Simulation summary

Crystal  Space group  Case  Functional  Solution energy of Tb [eV]  ΔH_sol(Tb) at saturation [eV]  ΔV_rel(Tb) [Å^3]
Co3Pd  P63/mmc  dilute Tb solute  r²SCAN  0.67  4.27  15.4